gaseous NbPhF4⁺, doublet, cation of: tetrafluoro(phenyl)niobium by ωB97X-D3(BJ) -> Hirshfeld spin population on each F atom 0.00